Calculated properties

Au$_2$SbO$_3$ in P2$_1$/c
functional: r2SCAN+rVV10
density: 11.49 g/cm³
energy above competing phases: 48 meV/atom
cohesive energy: 4.01 eV/atom
states at Fermi level: 0.14 per eV per atom

SiTe$_3$ in Pna2$_1$
functional: DFT-r2SCAN
density: 4.55 g/cm³
energy above competing phases: 6 meV/atom
cohesive energy: 2.94 eV/atom

In$_2$GeTe$_4$ in P-3m1
functional: r2SCAN+rVV10
density: 5.60 g/cm³
energy above competing phases: 56 meV/atom
cohesive energy: 3.04 eV/atom

Mn2Ni4Al3 in I4/mmm
functional: DFT-r2SCAN
density: 6.43 g/cm³
energy above competing phases: 23 meV/atom
cohesive energy: 4.49 eV/atom
states at Fermi level: 0.49 per eV per atom

Ni$_5$Sr$_5$NaO$_{15}$ in C2
functional: r2SCAN+U
density: 5.21 g/cm³
energy above competing phases: 33 meV/atom

Mn$_5$Cu$_3$LiO$_{12}$ in I2$_1$2$_1$2$_1$
functional: r2SCAN+U
density: 5.23 g/cm³

IrBa$_3$O$_6$ in C2/m
functional: DFT-r2SCAN
density: 6.91 g/cm³
energy above competing phases: 10 meV/atom
cohesive energy: 5.25 eV/atom

Cr$_3$CN$_2$ in Immm
functional: DFT-r2SCAN
density: 6.09 g/cm³
energy above competing phases: 106 meV/atom
cohesive energy: 5.08 eV/atom
states at Fermi level: 0.54 per eV per atom

ZnAuTi$_2$Sb$_3$ in C2
functional: r2SCAN+rVV10
density: 8.54 g/cm³
energy above competing phases: 54 meV/atom
cohesive energy: 3.76 eV/atom
states at Fermi level: 0.28 per eV per atom

TaTiO$_4$ in I4$_1$md
functional: r2SCAN+U
density: 7.09 g/cm³
energy above competing phases: -46 meV/atom

BaSnSb2S6 in C2/c
functional: DFT-r2SCAN
density: 3.72 g/cm³
energy above competing phases: 123 meV/atom
cohesive energy: 3.53 eV/atom

BeMgH$_4$ in Cmcm
functional: DFT-r2SCAN
density: 1.16 g/cm³
energy above competing phases: 13 meV/atom
cohesive energy: 2.64 eV/atom

SnAgF$_6$ in P-1
functional: DFT-r2SCAN
density: 4.86 g/cm³
energy above competing phases: -33 meV/atom
cohesive energy: 3.60 eV/atom

RuNbCrSe$_6$ in Cm
functional: r2SCAN+rVV10
density: 6.57 g/cm³
energy above competing phases: 173 meV/atom
cohesive energy: 4.30 eV/atom
states at Fermi level: 0.47 per eV per atom

TiRuO4 in P21/c
functional: DFT-r2SCAN
density: 5.60 g/cm³
energy above competing phases: 42 meV/atom
cohesive energy: 5.94 eV/atom

MnFe in Pnma
functional: DFT-PBEsol
density: 9.16 g/cm³
states at Fermi level: 1.16 per eV per atom

In$_4$NiC$_2$ in C2/m
functional: DFT-r2SCAN
density: 6.65 g/cm³
energy above competing phases: 52 meV/atom
cohesive energy: 4.25 eV/atom
states at Fermi level: 0.32 per eV per atom

HfNiAs2 in P42/mmc
functional: r2SCAN+rVV10
density: 9.51 g/cm³
energy above competing phases: 223 meV/atom
cohesive energy: 4.98 eV/atom
states at Fermi level: 0.62 per eV per atom

Bi$_2$Cu$_4$O in Amm2
functional: r2SCAN+rVV10
density: 9.86 g/cm³
energy above competing phases: 208 meV/atom
cohesive energy: 3.61 eV/atom
states at Fermi level: 0.34 per eV per atom

Ge2WO5 in P21/c
functional: DFT-r2SCAN
density: 6.64 g/cm³
energy above competing phases: 264 meV/atom
cohesive energy: 5.33 eV/atom
states at Fermi level: 0.30 per eV per atom

LiCoPd2Be2 in P4/mmm
functional: DFT-r2SCAN
density: 7.51 g/cm³
cohesive energy: 4.06 eV/atom
states at Fermi level: 0.271 per eV per atom

Ni2In2O5 in C2/c
functional: r2SCAN+U
density: 7.00 g/cm³
energy above competing phases: 75 meV/atom

TiZn$_2$Sr$_2$N$_4$ in P-3m1
functional: DFT-r2SCAN
density: 5.49 g/cm³
energy above competing phases: 272 meV/atom
cohesive energy: 4.06 eV/atom

Mn$_2$Sr$_2$AsP$_2$H in Cmcm
functional: DFT-r2SCAN
density: 4.09 g/cm³
energy above competing phases: 49 meV/atom
cohesive energy: 3.66 eV/atom